DFT results

orthopyroxene MgGeO₃
functional: r2SCAN
crystal density: 4.27 g/cm³
E_compound − E_competing phases: 6 meV/atom
cohesive energy (E_coh): 5.17 eV per atom
measured: MgGeO3 (ilmenite, R-3): density 4.97 g/cm³

Yb₃Ge₅ (P6̄2m, #189)
functional: r2SCAN
crystal density: 8.56 g/cm³
E_compound − E_competing phases: -14 meV/atom
cohesive energy (E_coh): 3.84 eV per atom
total DOS at the Fermi energy: 0.68 per eV per atom
measured: density 8.77 g/cm³ (Th3Pd5 type, X-ray diffraction)

BaAg₃Cd₂ (P6/mmm, #191)
functional: r2SCAN
crystal density: 7.87 g/cm³
E_compound − E_competing phases: 5 meV/atom
cohesive energy (E_coh): 2.35 eV per atom
total DOS at the Fermi energy: 0.39 per eV per atom

Sr16Ge15VO48 (Fm-3m)
functional: r2SCANh
crystal density: 6.29 g/cm³
E_compound − E_competing phases: 76 meV/atom

AgHg₂GaS₄ (I4̄2m, #121)
functional: r2SCAN+rVV10
crystal density: 6.29 g/cm³
E_compound − E_competing phases: 24 meV/atom
cohesive energy (E_coh): 2.91 eV per atom

KPr2Te3 (P-3m1)
functional: r2SCAN+rVV10
crystal density: 5.49 g/cm³
E_compound − E_competing phases: 0 meV/atom
total DOS at the Fermi energy: 0.29 per eV per atom

Mn8Co (I4/mmm)
functional: r2SCAN
crystal density: 6.54 g/cm³
E_compound − E_competing phases: 34 meV/atom
cohesive energy (E_coh): 3.44 eV per atom
total DOS at the Fermi energy: 0.73 per eV per atom

BiInSe (Pnma)
functional: r2SCAN+rVV10
crystal density: 7.27 g/cm³
E_compound − E_competing phases: -17 meV/atom
cohesive energy (E_coh): 3.08 eV per atom

RbNdS₂ (R3̄m, #166)
functional: r2SCAN
crystal density: 4.13 g/cm³
E_compound − E_competing phases: -170 meV/atom

Sr3Ga4O9 (P-1)
functional: r2SCAN
crystal density: 4.70 g/cm³
E_compound − E_competing phases: -9 meV/atom
cohesive energy (E_coh): 5.19 eV per atom

SrNi₂Ge (P6₃/mmc, #194)
functional: PBEsol
crystal density: 6.18 g/cm³
E_compound − E_competing phases: -28 meV/atom
total DOS at the Fermi energy: 0.57 per eV per atom

cubic ScN
functional: r2SCAN
crystal density: 4.30 g/cm³
E_compound − E_competing phases: -280 meV/atom
cohesive energy (E_coh): 6.59 eV per atom
measured: density 4.21 g/cm³ (cubic, theoretical density), cohesive energy 6.7 eV per atom (rock-salt)

TcSi₂₃O₄₈ (P1, #1)
functional: r2SCAN
crystal density: 1.48 g/cm³
E_compound − E_competing phases: 68 meV/atom
cohesive energy (E_coh): 6.37 eV per atom

Cd₄SiS₆ (Cc, #9)
functional: r2SCAN
crystal density: 4.32 g/cm³
E_compound − E_competing phases: -7 meV/atom
cohesive energy (E_coh): 3.24 eV per atom
measured: density 4.41 g/cm³ (monoclinic, direct density measurement)

KGaTe (Cmcm)
functional: r2SCAN+rVV10
crystal density: 4.11 g/cm³
cohesive energy (E_coh): 2.90 eV per atom
total DOS at the Fermi energy: 0.045 per eV per atom

wurtz-stannite Ag₂CdSiS₄
functional: r2SCAN+rVV10
crystal density: 4.60 g/cm³
E_compound − E_competing phases: -7 meV/atom
cohesive energy (E_coh): 3.66 eV per atom

HfMoC₂ (R3̄m, #166)
functional: r2SCAN
crystal density: 10.99 g/cm³
E_compound − E_competing phases: 111 meV/atom
cohesive energy (E_coh): 7.33 eV per atom
total DOS at the Fermi energy: 0.31 per eV per atom

La₃Ni₆Zn₅ (Immm, #71)
functional: r2SCAN+rVV10
crystal density: 7.83 g/cm³
E_compound − E_competing phases: 36 meV/atom
cohesive energy (E_coh): 3.94 eV per atom
total DOS at the Fermi energy: 0.58 per eV per atom

EuZnIn₂Sn (I4mm, #107)
functional: r2SCAN+rVV10
crystal density: 7.42 g/cm³
E_compound − E_competing phases: 48 meV/atom
cohesive energy (E_coh): 2.97 eV per atom
total DOS at the Fermi energy: 0.23 per eV per atom

YMgGa (P6̄2m, #189)
functional: r2SCAN
crystal density: 4.50 g/cm³
E_compound − E_competing phases: -50 meV/atom
cohesive energy (E_coh): 3.47 eV per atom
total DOS at the Fermi energy: 0.11 per eV per atom

La₃HgO₂ (P4mm, #99)
functional: r2SCAN
crystal density: 6.58 g/cm³
total DOS at the Fermi energy: 0.332 per eV per atom

TbTiSi (P4/nmm)
functional: r2SCAN
crystal density: 6.26 g/cm³
E_compound − E_competing phases: -33 meV/atom
total DOS at the Fermi energy: 0.41 per eV per atom

Nb5Te (Cmmm)
functional: r2SCAN
crystal density: 8.86 g/cm³
E_compound − E_competing phases: 75 meV/atom
cohesive energy (E_coh): 5.84 eV per atom
total DOS at the Fermi energy: 0.62 per eV per atom

Hf₃FeSi₃ (C2/m, #12)
functional: r2SCAN
crystal density: 10.01 g/cm³
E_compound − E_competing phases: 8 meV/atom
cohesive energy (E_coh): 6.17 eV per atom
total DOS at the Fermi energy: 0.41 per eV per atom